r2SCAN + spin-orbit coupling run on AlGaMgSe4 (space group I-4), electrons in the conduction band finished: maximum PF/τ at 300 K with a Seebeck coefficient of at least 100 μV/K in magnitude = 2.0 ×10¹⁰ W/(m K² s), maximum PF/τ at 600 K with a Seebeck coefficient of at least 100 μV/K in magnitude = 17 ×10¹⁰ W/(m K² s)
r2SCAN+U run on LaCr3B4O12 (space group R32), for T = 300 K finished: κL along a in a single 100 nm grain = 6.4 W/(m K), κL along b in a single 100 nm grain = 6.4 W/(m K), intragrain lattice thermal conductivity along c for a grain size of 100 nm = 5.8 W/(m K)
r2SCAN+rVV10 run on RbFeS2 (space group C2/c) finished: gravimetric heat capacity at constant volume (298 K) = 0.445 kJ/(kg K)
r2SCAN+U run on Sc2Ni2O7 (space group Fd-3m), for T = 300 K finished: size of cubic forces relative to harmonic forces in per cent for classical thermal motion = 12, 100 × τ_4ph⁻¹/τ_total⁻¹ for heat-carrying modes = 7, percentage contribution of tunneling to thermal conductivity = 7